Computed values

r²SCAN+rVV10//rev-vdW-DF2 gives MoI2_ads on molybdenum (110) (remark: the same calculation in rev-vdW-DF2 missed its lab check; a bond is so stretched that an adsorbate may be little more than its pieces; some starts fell apart, so it may be short-lived) a formation energy w.r.t. Mo(s) + HI(g) + H2(g) of -4.34 eV.

optB88-vdW//rev-vdW-DF2 gives AlI4 adsorbed on the Al/Sc-terminated Al3Sc(111) surface (remark: the same calculation in rev-vdW-DF2 missed its lab check; some starts fell apart, so it may be short-lived) a formation energy w.r.t. Al(s) + HI(g) + H2(g) of -6.52 eV.

r2SCAN predicts that interstitial H near the Si3N4/GaN interfaces on both polar faces (5.4 Å into the GaN from interface 2, the N face, (000-1), of GaN against Si3N4, bonded to 1 Ga + 1 N at charge +1, bonded to 3 Ga at charge -1, Fermi level at the VBM of GaN, against H2 molecules) (remark: one site in one model; not checked against measurements) has a formation energy (q = +1) of -0.08 eV and a formation energy (q = -1) of 4.24 eV.

rev-vdW-DF2 gives cyclo-SiSiSi_ads at the Ru(0001) surface (remark: this method missed its lab check; an adsorbate's atoms are at most weakly bonded to each other) a reaction energy of formation from gaseous SiH4 and gaseous H2 of -3.75 eV.

HSE06 (relaxed in HSE06) predicts that a-In-Ga-Zn-O (In:Ga:Zn = 1:3:6) containing an O_i defect (at a site where it rests at charge 0 as a peroxide ion, with O bonded to Ga at 1.92 Å, Zn at 2.13 Å, Zn at 2.19 Å, and O bonded to Zn at 2.08 Å, Ga at 2.08 Å, Fermi level at the conduction band minimum, against ½O2) (remark: a learned potential made the glass; not checked against measurements, and a related check on crystals missed; one site in one model; a lower form of another sort isn't counted) has a defect formation energy, q = -1 of 0.16 eV.

optB88-vdW//rev-vdW-DF2 gives cyclo-CCCH2CHCCHCH2CH_ads at the Ir(111) surface (remark: the same calculation in rev-vdW-DF2 missed its lab check) a reaction energy of formation from gaseous CH4 and gaseous H2 of 7.36 eV.

RPBE//rev-vdW-DF2 gives O adsorbed atomically on PtSi(011) with Si termination (axes b < a < c) (remark: the same calculation in rev-vdW-DF2 missed its lab check; the surface itself rearranges) a reaction energy of formation from gaseous H2O and gaseous H2 of -0.14 eV.

DD-PBE0 gives O interstitial defect in amorphous InGaZnO4, cooling rate = 270 K/ps (at a site where it rests at charge 0 as a peroxide ion, with O bonded to In at 2.18 Å, In at 2.21 Å, and O bonded to In at 2.11 Å, Fermi level at the conduction band minimum, against ½O2) (remark: a learned potential made the glass; not checked against measurements, and a related check on crystals missed; one site in one model) a defect formation energy, q = 0 of 0.90 eV and a defect formation energy, q = -2 of -1.65 eV.

DD-PBE0 gives interstitial O in amorphous Ga2O3 (at a site where it rests at charge 0 as a peroxide ion, with O bonded to Ga at 1.93 Å, Ga at 1.95 Å, and O bonded to Ga at 1.93 Å, Fermi level at the conduction band minimum, against ½O2) (remark: a learned potential made the glass; not checked against measurements, and a related check on crystals missed; one site in one model) a defect formation energy, q = 0 of 1.03 eV and a defect formation energy, q = -2 of -2.50 eV.

HSE06 (relaxed in HSE06) predicts that absorbed moisture (a single H2O, molecular or as two -OH groups) in amorphous indium-gallium-zinc oxide with a metal atom ratio of 1:2:1 (at a site beside a void where it rests at charge 0 as two hydroxyls, with O bonded to In at 2.12 Å, In at 2.13 Å, and O bonded to Ga at 1.92 Å, Ga at 1.99 Å, Fermi level at the conduction band minimum, against water vapour) (remark: a learned potential made the glass; not checked against measurements, and a related check on crystals missed; without dispersion; one site in one model; includes a lasting rearrangement of the glass) has a defect formation energy, q = 0 of -1.24 eV.

DD-PBE0 predicts that interstitial Cl in amorphous In-Zn oxide (In:Zn = 5:1) (at a site where it rests at charge -1 as a chloride ion, with Cl bonded to Zn at 2.41 Å, Zn at 2.42 Å, In at 2.83 Å, Fermi level at the conduction band minimum, against ½Cl2) (remark: a learned potential made the glass; not checked against measurements; one site in one model) has a defect formation energy, q = -1 of -1.11 eV.

DD-PBE0 gives N occupying the oxygen site in a-In2O3 (O site originally coordinated by three In at 2.07, 2.08 and 2.14 Å, Fermi level at the CBM, relative to ½N2 and ½O2) (remark: a learned potential made the glass; not checked against measurements, and a related check on crystals missed; a single hole may be bound too weakly; one site in one model) a defect formation energy, q = 0 of 4.59 eV.

optB88-vdW//rev-vdW-DF2 predicts that SiH2/IrSi(011), Si-terminated, axes b < a < c (remark: the same calculation in rev-vdW-DF2 missed its lab check; some starts fell apart, so it may be short-lived) has a reaction energy of formation from gaseous SiH4 and gaseous H2 of -1.22 eV.

RPBE//rev-vdW-DF2 gives CH2C adsorbed on Si-terminated NbSi2(10-12) (remark: the same calculation in rev-vdW-DF2 missed its lab check) a reaction energy of formation from gaseous CH4 and gaseous H2 of 2.59 eV.

r2SCAN gives an N vacancy near the interface of Si4O5N2 on Si(001) (0.6 Å into the Si from interface 1, at a site bonded to 3 Si, Fermi level at the VBM of Si, against N2 molecules) (remark: one site in one model; the carrier is trapped on other atoms nearby; not checked against measurements) a formation energy (q = 0) of 2.94 eV.

DD-PBE0 gives substitutional N at the O site in a-InGaZnO with In:Ga:Zn = 3:1:1 (former O site (originally Zn/Zn/In/Zn neighbors at 1.96/2.06/2.08/2.14 Å), EF at CB edge, vs. 1/2 N2 and 1/2 O2) (remark: a learned potential made the glass; not checked against measurements, and a related check on crystals missed; one site in one model) a defect formation energy, q = +1 of 5.14 eV and a defect formation energy, q = -1 of 3.89 eV.

r²SCAN+rVV10//rev-vdW-DF2 gives CH3C(O)CC(CH3)O adsorbed on Al/Ni-terminated NiAl(110) (remark: the same calculation in rev-vdW-DF2 missed its lab check) a ΔE_form with CH4, H2O and H2 gases as the energy reference of 4.87 eV.

r²SCAN+rVV10//rev-vdW-DF2 predicts that NC(O)O_ads on copper (111) (remark: the same calculation in rev-vdW-DF2 missed its lab check) has a formation energy referenced to gas-phase NH3, CH4, H2O and H2 of 3.84 eV.

rev-vdW-DF2 predicts that SiOH adsorbed on Mo/Si-terminated tetragonal MoSi2(110) (remark: this method missed its lab check) has a ΔE_form with H2O, SiH4 and H2 gases as the energy reference of -1.37 eV.

rev-vdW-DF2 gives COOH adsorbed on Si-terminated C49-TiSi2(021) (axes a < c < b) (remark: this method missed its lab check) a ΔE_form with H2O, CH4 and H2 gases as the energy reference of 1.06 eV.

HSE06 gives an O vacancy holding one H in amorphous Ga-Zn oxide (Ga:Zn = 1:1) (mean over sites, Fermi level at the conduction band minimum, against ½O2 and ½H2) (remark: a learned potential made the glass; not checked against measurements; some of its traps are shallow in r2SCAN, and may ionise in a larger cell) a defect formation energy, q = -1 of 4.23 eV.

r2SCAN predicts that oxygen vacancy (V_O) close to the interface between amorphous HfO2 and amorphous InGaZnO4 (with the Fermi level at the a-InGaZnO4 VBM and O2 molecules as reference state, 5.2 Å into a-InGaZnO4 from interface 2, bonds to 1 gallium and 2 indium) (remark: one site in one model; includes a wider rearrangement of the stack; not converged with the cell's size; a lower structure may be missing; not checked against measurements) has a formation energy (q = +2) of -0.05 eV.

HSE06 gives interstitial F in amorphous In-Ga-Zn oxide (In:Ga:Zn = 2:1:3) (at a site where it rests at charge -1 as a fluoride ion, with F bonded to Zn at 2.06 Å, In at 2.19 Å, Zn at 2.44 Å, In at 2.54 Å, Fermi level at the conduction band minimum, against ½F2) (remark: a learned potential made the glass; not checked against measurements; one site in one model) a defect formation energy, q = -1 of -2.90 eV.

DD-PBE0 predicts that an interstitial N2 molecule in amorphous In-Ga-Zn oxide (In:Ga:Zn = 2:2:1) (vs. gas-phase N2, Fermi level set to the CB edge, site by a void, relaxed structure for q = 0: N2 molecule, r(N–Zn) = 2.25 Å at one end, no N–metal bond at the other) (remark: a learned potential made the glass; not checked against measurements; without dispersion; one site in one model; includes a lasting rearrangement of the glass) has a defect formation energy, q = 0 of 1.09 eV.